Task: estimate the r2SCAN result for Hf4AlC2N (P63/mmc).
Answer: calculated density 11.37 g/cm³, signed distance to the hull of all other phases (positive above) 25 meV atom⁻¹, cohesive energy (E_coh) 7.35 eV/atom and DOS(E_F) 0.37 per eV per atom